Computed values

Q: What does DFT (r2SCAN) give for V2Cu3Ni3 (space group Pmmm)?
A: The density of states within about 0.2 eV of the Fermi level is 0.833 states/eV per atom, the spin polarisation near the Fermi level is 83.15 % and the largest spin moment on one atom is 1.690 μB.

Q: What does TM give for Ga2AlB2N5 (space group Imm2) (+5.4% shear strain between [010] and [001]) (remark: doubtful)?
A: The electron effective mass is 0.43 electron masses.